First-principles data

ωB97M-V/SMD//B3LYP-D4 with no outer waters run on aqueous conversion of [Ni(C2H2O2S)(H2O)4] (octahedral, triplet, ligand bound by 1 carboxyl O and 1 thiol S) to [Ni(C2H2O2S)(H2O)3] (trigonal bipyramidal, triplet, ligand bound by 1 carboxyl O and 1 thiol S), balanced by liquid water; ligand, in any protonation state: thioglycolate (remark: not checked against measurements) finished: standard ΔG at 25 °C = 4.2 kJ mol⁻¹
transition-state theory on RPBE//r2SCAN+rVV10 run on clean InP(110) surface, reaction SiH4(g) → SiH3* + H* (dissociative adsorption; SiH3 goes to the P atom and H to the In atom) at two top atoms that surface each other across a trough (bare In and bare P), simulation box cross-sectional area: 1.47 nm2 (remark: r2SCAN+rVV10 missed its lab check on barriers) finished: log10 of the pseudo-first-order rate constant (s⁻¹) for reaction of a free site with the gas at 1 Torr and 400 °C = -4.2, log10 of the pseudo-first-order rate constant (s⁻¹) for reaction of a free site with the gas at 1 Torr and 550 °C = -3.0, log10 of the pseudo-first-order rate constant (s⁻¹) for reaction of a free site with the gas at 1 Torr and 700 °C = -2.1
r2SCAN+rVV10 run on lone rhodium adatom at an A step on Rh(111) whose edge has tantalum in every second site (remark: this method missed its lab check on barriers; the slab's magnetism may be an artefact; the added element's arrangement is assumed) finished: diffusion barrier for hops on the terrace above the step = 0.213 eV, energy barrier for an adatom at the upper step edge to hop down to the lower terrace = 0.597 eV, EES (hopping), descent saddle relative to terrace saddle = -0.221 eV, push-out barrier for step descent, from the upper edge = 0.434 eV, ESB for descent by exchange (descent transition state relative to terrace transition state) = -0.384 eV
ωB97M-V//ωB97X-D3(BJ) run on gas-phase elimination of an atomic fluorine anion from C2F5COF⁻ to leave CF2CF2CFO, parent molecule: pentafluoropropionyl fluoride (remark: not checked against measurements) finished: D(0 K) = 2.66 eV